Computed values

Formula & Space group & Case & Method & Computed E$_g$ [eV] \\
\hline
RbH2I & Pmmn & on the lattice of CsH2I & PBEsol0 & 5.92 \\